DFT results

## Rb2PdH4 (P42/mnm)
DFT (r2SCAN) results
density: 3.17 g/cm³
energy above competing phases: -43 meV/atom
cohesive energy: 2.48 eV/atom

## Rb2CuTaS4 (Fddd)
hybrid DFT (HSE06) results
calculated least direct gap: 3.32 eV

## RuB3 (P-6m2)
DFT (r2SCAN) results
density: 6.74 g/cm³
cohesive energy: 6.38 eV/atom
states at Fermi level: 0.558 per eV per atom

## Li3NiCoO5 (P-1)
r2SCAN+U results
magnetic moment: 0.00 μB per atom

## PbLa3Te3 (C2)
r2SCAN+rVV10 results
formation energy: -1.61 eV per atom

## K2CoPdF6 (I4/m)
hybrid DFT (HSE06) results
calculated band gap: 3.10 eV

## EuTiO3Cl (C2/m)
DFT (r2SCAN) results
density: 5.09 g/cm³
energy above competing phases: -15 meV/atom
cohesive energy: 5.91 eV/atom

## Gd2CSe (P63/mmc)
DFT-PBE results
magnetic moment: 3.50 μB per atom

## NaScP2Se6 (P-31c), gap: G0W0, wavelength: 365, thickness: 500
r2SCAN with independent particles and G0W0's gap, where absorption reaches 1 per μm results
photon energy at which absorption reaches 1 per μm: 3.61 eV

## CoSbTe (P213)
DFT (r2SCAN) results
bulk modulus: 100 GPa

## AgMgGaF6 (Imma)
DFT (r2SCAN) results
density: 3.99 g/cm³
energy above competing phases: 24 meV/atom
cohesive energy: 4.23 eV/atom

## CrNbF6 (I4/mmm)
DFT (r2SCAN) results
formation energy: -3.04 eV per atom

## Cs2Tl5SbF10 (P1)
r2SCAN+rVV10 results
volume: 22.5 Å³ per atom

## YCo6 (P42/mnm)
DFT (r2SCAN) results
volume: 13.3 Å³ per atom

## ScTiN2 (I41/amd)
DFT-PBE results
volume: 10.4 Å³ per atom

## LiCuPaO4 (Imma)
hybrid DFT (HSE06) results
calculated least direct gap: 4.01 eV

## LaTh2O4N (Cm)
hybrid DFT (HSE06) results
calculated least direct gap: 3.29 eV

## PSCl3 (R3m)
r2SCAN+D4 results
volume: 29.5 Å³ per atom

## PrRh2B2 (Fddd), no spin
DFT-PBE results
bulk modulus: 167 GPa

## Nb4FeGe (P4/mcc)
DFT (r2SCAN) results
volume: 16.6 Å³ per atom

## ScRu2Si (Fm-3m)
DFT (r2SCAN) results
formation energy: -0.70 eV per atom

## Cs2Co3S4 (Ibam), element: Co
r2SCAN+U+V (U and V by linear response) results
largest moment of an atom by r2SCAN+U+V: 2.59 μB

## Re2CoN (P-6m2)
DFT (r2SCAN) results
volume: 11.4 Å³ per atom

## YMn2PdO6 (Cmmm)
DFT (r2SCAN) results
density: 5.96 g/cm³
cohesive energy: 5.35 eV/atom
states at Fermi level: 0.28 per eV per atom

## HCl (Cmc21)
r2SCAN+rVV10 results
density: 1.68 g/cm³
energy above competing phases: -526 meV/atom
cohesive energy: 2.46 eV/atom
measured: density = 1.56 g/cm³ (solid, corrected to 0 K)

## BiBrCl2 (Pnma)
r2SCAN+D4 results
density: 5.21 g/cm³
energy above competing phases: 21 meV/atom

## CrBO3 (Pnma), compare: structure
RPBE results
band gap in RPBE: 1.26 eV

## antifluorite copper(I) selenide (Fm-3m)
hybrid DFT (HSE06) results
calculated band gap: 0.00 eV
measured: band gap = 1.2 eV (fluorite, 300 K, direct, uncertain)

## LaPtAu (Imma)
r2SCAN+rVV10 results
calculated band gap: 0.00 eV

## CoCrO2(OH)2 (Pmc21)
DFT (r2SCAN) results
density: 4.39 g/cm³
energy above competing phases: 28 meV/atom
cohesive energy: 4.59 eV/atom

## CrFeAs (P-62m)
DFT-PBE results
formation energy: -0.12 eV per atom

## Cs3Rb4K2As3 (P-3m1)
r2SCAN+rVV10 results
bulk modulus: 17 GPa